{"formula": "gold dialuminide", "sg": "Fm-3m", "case": "bound B–vacancy pair, with the vacancy on the Al site,, B next to 7 Al and 1 Au, one Au atom moved from its own site to a site of Al", "xc": "r²SCAN", "d_min(B-Al) [Å]": 2.30, "d_min(B-Au) [Å]": 2.33, "distance from B to the nearest ideal Au lattice site (vacant) [Å]": 0.21}